At the r²SCAN level, SbSO in I4/mmm (at 4 GPa) shows a lattice constant a of 3.777 Å, a lattice constant c of 13.97 Å, a density of 5.661 g/cm³, a mean distance to the nearest neighbour of 2.180 Å, a shortest distance from Sb to its first shell of neighbours of 2.254 Å and a longest distance from Sb to its first shell of neighbours of 2.254 Å.